Computed values

| crystal | symmetry | case | method | remark | result |
|---|---|---|---|---|---|
| wurtzite-type Al₀.₆₇Sc₀.₃₃N with yttrium substituted on 8.33% of the cation sites | - | (0001) film at -2% biaxial strain, one quasi-random Al28Sc16Y4N48 cell | HSE06 on r2SCAN+rVV10 geometries | this method missed its lab check | computed band gap (counting any defect levels) 4.39 eV |
| the gas-phase dissociative ionization e⁻ + SiCl2(OH2) → SiCl(OH2)⁺ + Cl + 2 e⁻ | - | - | B2GP-PLYP-D3(BJ)//ωB97X-D3(BJ) | not checked against measurements | thermodynamic energy threshold E_thr at 0 K 10.60 eV |
| bare Mo(110) | - | inhibitor layer of octylphosphonic acid (bound by OctPO3H2 → PC8H18O3* + ½ H2), 1.54 nm² cell | RPBE//r2SCAN+rVV10 | r2SCAN+rVV10 missed its lab check on layers' densities and losses | saturation packing density, limited by available sites or by a loss of over 2.0 eV in energy gain relative to the first molecule 4.6 molecules per nm² |
| Al(hfac)(CH3)2 adsorbed on Ru(0001) | - | hfac: hexafluoroacetylacetonate | rev-vdW-DF2 | some starts fell apart, so it may be short-lived | r_max(O–C), adsorbate-internal bonds 1.43 Å; maximum C-C bond length within the adsorbate 1.53 Å; r_max(C–F), adsorbate-internal bonds 1.38 Å |
| one Pt atom on free-standing monolayer 1T-HfS2 with one S vacancy in the upper face | - | where it lands from above, in a periodic sheet of 47 atoms | HSE06+rVV10 on r2SCAN+rVV10 geometries | - | E_HOMO vs. vacuum level on the side with the atom -7.02 eV; LUMO energy relative to the vacuum level on the atom's side -4.77 eV |
| one Mo atom on free-standing monolayer h-BN with a four-atom hole (one N and its three neighbours) whose 6 rim atoms are replaced by O | - | - | r2SCAN+rVV10 | not checked against measurements; the top is a crossing of two electronic states; assumes that the spin changes freely | through-plane migration barrier across the sheet from the landing site 1.12 eV |
| amorphous Al₂O₃ surface with OH groups at a density of 7.2 nm⁻², following the adsorption step Ru(PhEt)(Et-chd) + O-H* → O-Ru(PhEt)(Et-chd·H)* | - | H2 adsorbed, 1.11 nm² cell, gas at 10 Pa | transition-state theory on HSE06-D3(BJ)//r2SCAN+rVV10 | not checked against measurements; one patch of a glass that a learned potential made; the slab has a lower form | log10 of the equilibrium fractional coverage of the molecular (non-dissociated) precursor state at 250 °C, ignoring its reactions -7.2 |
| gaseous Al(allyl)3 | - | name: tris(allyl)aluminium | ωB97M-V//ωB97X-D3(BJ) | - | C 2p character of the excess-electron orbital in the rearranged anion 81 %; Al 3s character of the excess-electron orbital in the rearranged anion 6 %; H 1s character of the excess-electron orbital in the rearranged anion 5 %; ⟨r²⟩^(1/2) of the extra electron's orbital in the rearranged anion 1.9 Å |
| gas-phase dissociative electron capture by Ta(SH)₄ to give SH and the rearranged Ta(SH)₃⁻ anion | - | - | r2SCAN-D4//ωB97X-D3(BJ) | not checked against measurements | thermodynamic energy threshold E_thr at 0 K 0.43 eV |
| Pt | #225 | A-type step on the (111) surface, unreconstructed, one layer high, from the vicinal (557) surface with terraces 13.6 Å wide | r2SCAN+rVV10 on rescaled PBEsol geometries | this method missed its lab check; run without spin, though a magnetic state lies lower | E_step per period along the step 350 meV; step formation energy β per unit length 125.7 meV/Å |
| In-doped puckered GeS monolayer, In on the Ge sublattice, free-standing | - | - | DFT-HSE06 | such values missed their lab check | (+1/0) defect level above the top of the valence band 0.59 eV; (+1/0) defect level below the bottom of the conduction band 1.87 eV; vacuum-referenced (+1/0) charge transition level -5.00 eV; (0/-1) defect level above the top of the valence band 1.18 eV; (0/-1) defect level below the bottom of the conduction band 1.28 eV; vacuum-referenced (0/-1) charge transition level -4.41 eV |
| single gas-phase pair of neutral Rb and Nb atoms | - | lowest electronic state found, relative to the separate atoms | scalar-relativistic Hartree-Fock | not checked against measurements | pair potential V(r) at r = 0.7 Å 754.6 eV; pair potential V(r) at r = 0.8 Å 479.9 eV; pair potential V(r) at r = 0.9 Å 313.8 eV; pair potential V(r) at r = 1 Å 208.4 eV; pair potential V(r) at r = 1.1 Å 140.6 eV; pair potential V(r) at r = 1.2 Å 95.27 eV |
| hydroxylated (1̄11) surface of monoclinic HfO₂, bearing 2.3 terminal and 2.3 bridging OH groups per square nanometre | - | reaction O-H* + O-MoO2Cl* → (O)2MoO2* + HCl (later ligand exchange; following O-H* + MoO2Cl2 → O-MoO2Cl* + HCl; the grafted Mo is bonded to two O of the surface), 1.31 nm² cell | r2SCAN+rVV10 | not checked against measurements; includes a rearrangement after desorption | desorption energy of the gaseous product -0.97 eV |
| polar Pca2_1 Hf₀.₅Zr₀.₅O₂(001) slab between the N faces of two VN(111) electrodes shorted together | - | 8 cation planes thick, ordered alloy, rock-salt VN strained to fit the film, abrupt single-domain model, polarization counted from cubic fluorite | RPBE on r2SCAN+rVV10 geometries | the same calculation in r2SCAN+rVV10 missed its lab check; an electrode reconstructed; sensitive to spin; includes any change in the interface's bonding | ferroelectric modulation of the electron barrier height (polarisation away from minus towards the electrode) -0.96 eV |
| the gas-phase dissociative ionization e⁻ + FCO → CO + F⁺ + 2 e⁻ | - | - | PBE0-D3(BJ)//ωB97X-D3(BJ) | not checked against measurements | thermodynamic energy threshold E_thr at 0 K 19.23 eV |
| germanium dangling bond back-bonded to three oxygen atoms near the interface of GeO₂ with Ge(001) | - | 3.7 Å into the amorphous GeO2 from interface 2, total charge 0, reaction: Ge-H → bare Ge + H on a nearby anion | HSE06 + transition-state theory with a kT/h prefactor | one path at one site in one model; not checked against measurements | log₁₀ of the forward reaction rate (s⁻¹) including zero-point energy at 125 °C -0.2; log₁₀ of the forward reaction rate (s⁻¹) including zero-point energy at 400 °C 5.4 |